Simulation summary

## LaBiAl₂O₆ (space group I-42m, tetragonal), biaxial ε∥ = -1.5%, (001) plane
DFT (PBE) results
E_strain: 5.055 meV atom⁻¹
average in-plane normal stress (+ tensile, − compressive): -4.760 GPa